DFT results

Calculations on the (110) surface of Cs3BAs2 in C2/c (13.5 Å film) with r2SCAN yield a surface energy of 0.19 J/m².

With r²SCAN+D3(BJ)-ATM, we obtain for the (110) surface of Ga2NP in Pmc21 (12.1 Å film) a surface energy of 0.89 J/m².

Calculations on Ti3Sb(111) in Pm-3m, no. 221 (9.5 Å thick film) with r2SCAN yield a surface energy of 1.41 J/m².

Calculations on Ca2ScOsO6(010) in P21/c, no. 14 (11.2 Å thick film) with MACE-MPA-0+D3(BJ) (machine-learned potential) (remark: not the ground state) yield a surface energy of 1.74 J/m².

Calculations on BaPd2InAl(100) in P4/nmm, no. 129 (6.8 Å thick film) with r2SCAN yield a surface energy of 0.79 J/m².

With PBEsol, we obtain for NiAgCu5(11-20) in R3m, no. 160 (6.5 Å thick film) a surface energy of 1.70 J/m².

Calculations on Li2NbVSe4(11-20) in P-6m2, no. 187 (5.1 Å thick film) with SevenNet-0 (machine-learned potential) yield a surface energy of 0.61 J/m².

With r2SCAN, we obtain for Ta3Mo8(110) in C2/m, no. 12 (8.3 Å thick film) a surface energy of 3.34 J/m².